DFT results

MoTc2B2 (001) surface in C2/m
functional: PBEsol
surface energy σ: 3.0 J m⁻²

Mn7SiO12 in I41/acd
functional: r2SCAN+U
ΔEf: -2.2 eV/atom
lab value: formation enthalpy = -4260 kJ/mol (braunite, 298.15 K)